Simulation summary

Compound & Symmetry & Case & Method & Remark & Result \\
\hline
InLu2Zr & P4/mmm & - & DFT-HSE06 & - & density of states N(E) averaged over approximately EF ± 0.2 eV 0.694 states/eV per atom; average Fermi velocity 4.544 10⁵ m/s; polycrystalline shear modulus in the Voigt-Reuss-Hill approximation 42.98 GPa; aggregate Young's modulus Y (VRH) 106.5 GPa; C11 124.6 GPa; C12 20.54 GPa \\
As2BaCu & Cmcm & ε_biax = -1.5% in the (001) plane & DFT-r2SCAN & - & density of states N(E) averaged over approximately EF ± 0.2 eV 0.324 states/eV per atom; energy difference ΔE with respect to the unstrained lattice 3.957 meV per atom; direction-averaged in-plane stress σip (positive for tension) -1.857 GPa \\
Nb3Ta4 & P6/mmm & - & DFT-HSE06 & - & density of states N(E) averaged over approximately EF ± 0.2 eV 0.684 states/eV per atom \\
Mo2Ta5 & R-3m & - & vdW-DF-cx & - & density of states N(E) averaged over approximately EF ± 0.2 eV 0.960 states/eV per atom \\
Al7Ba2Mg & P-4m2 & with the lattice vectors of Ba2ZnAl7 & DFT-PBEsol & doubtful & density of states N(E) averaged over approximately EF ± 0.2 eV 0.276 states/eV per atom \\
BaInN & P4/nmm & - & DFT-r2SCAN & - & density of states N(E) averaged over approximately EF ± 0.2 eV 0.249 states/eV per atom \\
AsGa2InSb2 & P3m1 & - & MS0 & - & density of states N(E) averaged over approximately EF ± 0.2 eV 0.066 states/eV per atom \\
Mo4AlSnC2 & P-6m2 & on the lattice of Nb4AlSnC2 & DFT-r2SCAN & - & density of states N(E) averaged over approximately EF ± 0.2 eV 0.718 states/eV per atom \\
Nb5Ni & Cmmm & - & WC & - & density of states N(E) averaged over approximately EF ± 0.2 eV 1.008 states/eV per atom \\
CuTi2W & P4/mmm & - & DFT-HSE06 & - & density of states N(E) averaged over approximately EF ± 0.2 eV 0.744 states/eV per atom; average Fermi velocity 4.290 10⁵ m/s \\
GeNiTi & P-62m & - & SOGGA & - & density of states N(E) averaged over approximately EF ± 0.2 eV 0.657 states/eV per atom \\
AgCl6KSb & C2 & with the lattice vectors of KAgBiCl6 & r2SCAN+SOC & doubtful: the average over energy may be far from the value at the Fermi level itself, and can even change the other way & density of states N(E) averaged over approximately EF ± 0.2 eV 0.598 states/eV per atom \\
NbNi2Si2 & I4/mmm & - & OFR2 & - & density of states N(E) averaged over approximately EF ± 0.2 eV 0.589 states/eV per atom \\
AlCuTi & Imma & - & SOGGA & - & density of states N(E) averaged over approximately EF ± 0.2 eV 0.826 states/eV per atom; spin polarization P close to the Fermi level -16.63 %; largest local magnetic moment (spin contribution) 0.610 Bohr magnetons \\
NbSnTa & I4mm & - & WC & - & density of states N(E) averaged over approximately EF ± 0.2 eV 0.479 states/eV per atom; average Fermi velocity 4.575 10⁵ m/s \\
AuB & P-3m1 & - & DFT-PBEsol & - & density of states N(E) averaged over approximately EF ± 0.2 eV 0.367 states/eV per atom; average Fermi velocity 7.323 10⁵ m/s \\
Nb4W5 & P-3m1 & - & DFT-r2SCAN & doubtful & density of states N(E) averaged over approximately EF ± 0.2 eV 0.544 states/eV per atom \\
AlMoTi & P63/mmc & - & DFT-PBEsol & - & density of states N(E) averaged over approximately EF ± 0.2 eV 0.565 states/eV per atom; polycrystalline shear modulus in the Voigt-Reuss-Hill approximation 64.44 GPa; aggregate Young's modulus Y (VRH) 171.8 GPa; C11 279.6 GPa; C12 159.8 GPa; C13 66.32 GPa \\
CdMg2 & C2/c & - & DFT-r2SCAN & - & density of states N(E) averaged over approximately EF ± 0.2 eV 0.290 states/eV per atom; direction-averaged Drude plasma frequency 6.584 eV; orientationally averaged ρλ figure of merit 12.84 10⁻¹⁶ Ω m² \\
Si4Ge3Sn & Cm & -3% biaxial strain in the (001) plane & DFT-r2SCAN & - & density of states N(E) averaged over approximately EF ± 0.2 eV 0.024 states/eV per atom; energy difference ΔE with respect to the unstrained lattice 19.12 meV per atom; direction-averaged in-plane stress σip (positive for tension) -4.507 GPa \\
AuBeAs & P63mc & - & BEEF-vdW & - & density of states N(E) averaged over approximately EF ± 0.2 eV 0.086 states/eV per atom; C11 100.5 GPa; C12 146.2 GPa; C13 38.79 GPa; C33 97.02 GPa; C44 21.85 GPa \\
Cr3Ga2Mn & P4mm & - & DFT-HSE06 & - & density of states N(E) averaged over approximately EF ± 0.2 eV 0.478 states/eV per atom; polycrystalline shear modulus in the Voigt-Reuss-Hill approximation 129.1 GPa; aggregate Young's modulus Y (VRH) 323.1 GPa; C11 399.1 GPa; C12 127.9 GPa; C13 150.6 GPa \\
EuSiZn & P63/mmc & - & DFT-HSE06 & - & density of states N(E) averaged over approximately EF ± 0.2 eV 0.150 states/eV per atom; spin polarization P close to the Fermi level 79.92 %; largest local magnetic moment (spin contribution) 6.971 Bohr magnetons \\
RhSnZr6 & Pm-3 & - & DFT (LDA) & - & density of states N(E) averaged over approximately EF ± 0.2 eV 1.143 states/eV per atom \\